First-principles data

compound	symmetry	system	method	density of states N(E) averaged over approximately E<sub>F</sub> ± 0.4 eV [states/eV per atom]
NbNiAl<sub>2</sub>	I-4m2, no. 119	substitutional Ta impurity at the Nb site, x_Ta = 20%	r²SCAN	0.765
In<sub>3</sub>NPAs	P3m1, no. 156	neutral N monovacancy, 24-site supercell	GGA-PBEsol	0.204